{"compound": "LaRhC2", "space_group": "P4_1", "method": "HSE06+SOC", "undoped carriers of each sign (300 K) [per cm³]": 1.4e+18, "undoped carriers of each sign (600 K) [per cm³]": 2.5e+19, "undoped carriers of each sign (900 K) [per cm³]": 8.2e+19}
{"compound": "SrAs", "space_group": "P-62m", "system": "at 600 K", "method": "r²SCAN+rVV10", "frequency below which heat is carried (50%) [cm-1]": 57, "frequency below which heat is carried (90%) [cm-1]": 115}
{"compound": "BaC4O4", "space_group": "I4/mcm", "method": "HSE06", "electronic permittivity": 3.05, "refractive index": 1.75, "birefringence": 0.189, "reflectance below the gap": 0.074, "electronic polarisability [Å³ per formula unit]": 12.2}
{"compound": "RhSbS4", "space_group": "C2/m", "method": "r²SCAN+rVV10", "energy above hull [meV/atom]": 0.0, "cohesive energy [eV/atom]": 3.95, "density [g/cm³]": 4.70, "formation energy with spin-orbit coupling [eV/atom]": -0.455}
{"compound": "NaLuS2", "space_group": "R-3m", "system": "holes", "method": "HSE06+SOC", "Seebeck coefficient at 300 K (doping 1e+18 per cm³) [μV/K]": 488, "Seebeck coefficient at 300 K (doping 1e+19 per cm³) [μV/K]": 295, "Seebeck coefficient at 300 K (doping 1e+20 per cm³) [μV/K]": 140, "Seebeck coefficient at 300 K (doping 1e+21 per cm³) [μV/K]": 67}
{"compound": "Cu3TaTeS3", "space_group": "R3m", "method": "r2SCAN", "powder d [pm/V]": 11.6, "largest d with pump and harmonic polarised alike [pm/V]": 13.2, "Miller ratio [pm/V]": 0.069}
{"compound": "Eu(SeO3)Cl", "space_group": "Pnma", "system": "evaluated at temperature T = 300 K", "method": "r2SCAN", "lattice thermal conductivity [W/(m K)]": 1.2, "isotopically pure lattice thermal conductivity [W/(m K)]": 1.2, "lattice thermal conductivity in 100 nm grains [W/(m K)]": 1.0, "lattice thermal diffusivity [mm²/s]": 0.67, "isochoric heat capacity [MJ/(m³ K)]": 1.76, "heat capacity weighted anharmonic linewidth percent of frequency": 6.0}
{"compound": "scheelite-type AgReO4", "system": "holes", "method": "r²SCAN+SOC", "remark": "The holes are so heavy that they may hop rather than move in bands, which the calculation assumes", "Seebeck coefficient at 900 K (doping 1e+18 per cm³) [μV/K]": 871, "Seebeck coefficient at 900 K (doping 1e+19 per cm³) [μV/K]": 673, "Seebeck coefficient at 900 K (doping 1e+20 per cm³) [μV/K]": 474, "Seebeck coefficient at 900 K (doping 1e+21 per cm³) [μV/K]": 276}
{"compound": "YAgP2S6", "space_group": "P-31c", "method": "r²SCAN+rVV10", "highest phonon frequency [cm-1]": 602, "highest longitudinal phonon frequency at gamma [cm-1]": 601, "mean phonon frequency [cm-1]": 246, "Debye temperature of the mean phonon frequency [K]": 472, "widest phonon gap [cm-1]": 110, "zero point energy [meV/atom]": 45.8}
{"compound": "AgCd2AlO4", "space_group": "I-42m", "system": "electrons", "method": "HSE06+SOC", "Seebeck coefficient at 600 K (doping 1e+18 per cm³) [μV/K]": -421, "Seebeck coefficient at 600 K (doping 1e+19 per cm³) [μV/K]": -230, "Seebeck coefficient at 600 K (doping 1e+20 per cm³) [μV/K]": -80}
{"compound": "SrHfGeO5", "space_group": "C2/c", "system": "evaluated at temperature T = 600 K", "method": "r2SCAN", "lattice thermal conductivity [W/(m K)]": 1.6, "isotopically pure lattice thermal conductivity [W/(m K)]": 1.6, "lattice thermal conductivity in 100 nm grains [W/(m K)]": 1.4, "lattice thermal diffusivity [mm²/s]": 0.57, "isochoric heat capacity [MJ/(m³ K)]": 2.74, "heat capacity weighted anharmonic linewidth percent of frequency": 7.0}
{"compound": "CaCu5-type YCu5", "space_group": "P6/mmm", "method": "r2SCAN", "phonon-limited resistivity at 300 K [μΩ cm]": 8.6}